First-principles data

Within r2SCAN meta-GGA, orthorhombic Fe<sub>5</sub>AcP<sub>3</sub> (Cmcm) is found to have a formation energy per atom of -0.56 eV per atom.

monoclinic TiFe<sub>2</sub>O<sub>4</sub> (C2/m) was studied in HSE06 hybrid DFT, where its formation energy per atom equals -2.28 eV per atom. Experimentally, TiFe2O4 (ulvospinel, Fd-3m) has a formation enthalpy of -1497.4 kJ/mol (298.15 K).

TlFeO4C (P2/c) was studied in r²SCAN+U, where its formation energy per atom equals -1.42 eV per atom.

orthorhombic Sc<sub>3</sub>Se<sub>4</sub> (Cmmm) was studied in r2SCAN meta-GGA, where its formation energy per atom equals -1.96 eV per atom.

Within r²SCAN+U, CuB2O4 (copper(II) metaborate) (R-3) is found to have a formation energy per atom of -2.03 eV per atom.

Within rev-vdW-DF2, monoclinic SnTeSe (P2<sub>1</sub>/m) is found to have a formation energy per atom of -0.23 eV per atom.

trigonal ReSc<sub>2</sub> (P-3) was studied in r2SCAN meta-GGA, where its formation energy per atom equals -0.13 eV per atom.

monoclinic Sn<sub>2</sub>Al<sub>2</sub>BeN<sub>4</sub> (P2<sub>1</sub>/m) was studied in r²SCAN+rVV10, where its formation energy per atom equals -0.91 eV per atom.

tetragonal Mn<sub>3</sub>N (P-4m2) was studied in r2SCAN meta-GGA, where its formation energy per atom equals -0.04 eV per atom. Experimentally, Mn3N (phase not stated) has a formation enthalpy of -31.2 kcal/mol (298 K).

rhombohedral Zr<sub>3</sub>KF<sub>13</sub> (R-3m) was studied in r²SCAN+rVV10, where its formation energy per atom equals -3.95 eV per atom.

CuAuGeSe3 (Iba2) was studied in r²SCAN+rVV10, where its formation energy per atom equals -0.20 eV per atom.

Within r2SCAN meta-GGA, monoclinic NiBa<sub>2</sub>As<sub>2</sub> (C2/m) is found to have a formation energy per atom of -0.95 eV per atom.

Within r2SCAN meta-GGA, ScTa3N6 (R3) is found to have a formation energy per atom of -1.38 eV per atom.

Within r²SCAN+rVV10, triclinic Ga<sub>3</sub>P<sub>4</sub> (P1) is found to have a formation energy per atom of -0.41 eV per atom.

triclinic Bi<sub>3</sub>AlInCu<sub>3</sub> (P-1) (spin-paired calculation) was studied in r²SCAN+rVV10, where its formation energy per atom equals -0.07 eV per atom.

Ni6PdPt (Fm-3m) was studied in r2SCAN meta-GGA, where its formation energy per atom equals -0.03 eV per atom.

hexagonal In<sub>3</sub>Pt<sub>2</sub>Sc<sub>3</sub> (P-62m) was studied in r2SCAN meta-GGA, where its formation energy per atom equals -0.96 eV per atom.

Within r2SCAN meta-GGA, Fe3CoAl4 (P4/mmm) is found to have a formation energy per atom of -0.30 eV per atom.

orthorhombic VSr<sub>2</sub>O<sub>4</sub>F (Pna2<sub>1</sub>) was studied in r2SCAN meta-GGA, where its formation energy per atom equals -3.29 eV per atom.

tetragonal AuCrMg<sub>2</sub> (P4/mmm) was studied in r2SCAN meta-GGA, where its formation energy per atom equals -0.27 eV per atom.

tetragonal AlNi<sub>4</sub>PSe<sub>4</sub> (P-42c) was studied in r²SCAN+rVV10, where its formation energy per atom equals -0.29 eV per atom.

Within r²SCAN+rVV10, NiMnTi2Si2 (P21/m) is found to have a formation energy per atom of -0.77 eV per atom.

Within r2SCAN meta-GGA, monoclinic Ti<sub>3</sub>AlO<sub>6</sub> (P2/c) is found to have a formation energy per atom of -3.17 eV per atom.

tetragonal AlRh<sub>2</sub>Mn<sub>4</sub>Ge (I4mm) was studied in r2SCAN meta-GGA, where its formation energy per atom equals -0.41 eV per atom.